{"compound": "wurtzite AlN", "space_group": "P6_3mc", "system": "complex of the H interstitial and a Zr-for-Al substitution, charge -1, spin 1/2, about Cs symmetry, nucleus: Al with 4 N at 1.85 to 1.91 Å, 3.06 Å from the atom with the most spin", "method": "HSE06", "aluminum-27 nuclear quadrupole coupling eQV_zz/h [MHz]": 1.53, "asymmetry of the EFG tensor": 0.65, "local spin population from Voronoi analysis [electrons]": 0.016, "PAW-sphere s spin population of the atom [electrons]": 0.003, "d-orbital spin population in the atom's PAW sphere [electrons]": 0.005}